Calculated properties

DFT (PBEsol) run on monoclinic Nb2Cr2C3 (space group C2/m, no. 12), (31-1) surface plane, no spin finished: surface energy σ = 2.17 J/m^2
r2SCAN meta-GGA run on hexagonal BaSrCaIn6O12 (space group P-6, no. 174), (11-21) surface plane finished: surface energy σ = 1.21 J/m^2